Calculations on tetragonal Ni₂SeO in #123 (at 7.5 GPa) with revPBE yield a calculated Eg of 0.00 eV.
With DFT-PBE, we obtain for tetragonal NaFeAs in #129 an electronic DOS in a window of about ±0.2 eV centered on the Fermi energy of 0.506 states/eV per atom.
With DFT-PBE, we obtain for cubic Cu₃Ni in #221 (remark: doubtful: it includes the strain energy of another functional's geometry) a ΔEf of 0.03 eV/atom.
Calculations on tetragonal Cs₂LiInBr₆ in #123 with DFT-PBEsol yield a calculated Eg of 0.31 eV.
Calculations on trigonal InScO₃ in #156 (+2.4% biaxial strain in the (11-20) plane) with DFT-PBEsol yield an energy relative to the unstrained structure of 7.807 meV per atom and a mean in-plane normal stress in the tension-positive convention of 4.567 GPa.
Calculations on CoCdCr4O8 in F-43m with PET-OMat-S (machine-learned potential) (remark: not the ground state; without LO-TO splitting) yield a highest Γ-point phonon frequency of 687 cm^-1.
Calculations on cubic PtVSi in #216 with DFT-PBEsol yield an average volume per atom of 15.3 Å^3/atom.
Calculations on Sn4GeSi3 in R3m with GFN1-xTB (tight binding) yield an average volume per atom of 27.8 Å^3/atom.